{"formula": "the gas-phase dissociative ionization e⁻ + Ta(vinyl)F4 → Ta(vinyl)F3⁺ + F + 2 e⁻", "xc": "CCSD(T)//ωB97X-D3(BJ)", "remark": "not checked against measurements", "thermochemical threshold energy at 0 K [eV]": 13.04}
{"formula": "V_O–N complex near the a-Al₂O₃/a-InGa₃Zn₂O₈ interface", "case": "1.2 Å from interface 1 on the amorphous Al₂O₃ side", "xc": "HISS", "remark": "one site in one model; shallow levels aren't counted; the passivant doesn't stay bonded at the defect; includes a wider rearrangement of the stack; a more oxidized form may be more stable; a charge that is stable in HSE06 wasn't tried in r2SCAN", "stable charge with the Fermi level at the VBM of amorphous InGa3Zn2O8 [e]": 5}
{"formula": "amorphous Al3O3N", "case": "one Ne atom, at one cell's bottleneck, in a ring of 5 Al, 1 N and 4 O atoms, centred 1.61 Å from the nearest atom of the undisturbed glass, closest contact Ne to O 2.12 Å", "xc": "transition-state theory on r2SCAN+rVV10", "remark": "not checked against measurements; a learned potential made the glass; uncertain by an order of magnitude or more; a real film may be far more permeable", "log10 of the permeability in mol/(m s Pa) (that cell's, dilute gas, 25 °C)": -64.4, "log10 of the permeability in mol/(m s Pa) (that cell's, dilute gas, 200 °C)": -45.7, "log10 of the permeability in mol/(m s Pa) (that cell's, dilute gas, 400 °C)": -36.3}
{"formula": "lutetium-doped HfO₂, monoclinic P21/c polymorph, 6.25% cation-site substitution, 1.56% of O sites vacant as compensation", "case": "on a (001) polar-phase template at -2% epitaxial strain, in its own energetically favored orientation, one Hf₃₀Lu₂O₆₃ quasirandom configuration", "xc": "PBEsol", "remark": "not checked against measurements", "shortest edge of the pseudocubic cell [Å]": 4.928, "middle edge of the pseudocubic cell [Å]": 5.131, "longest edge of the pseudocubic cell [Å]": 5.358}